Simulation summary

* ordered Sr0.8Ca0.2Te (space group I4/mmm, tetragonal): HSE06 calculated band gap 2.43 eV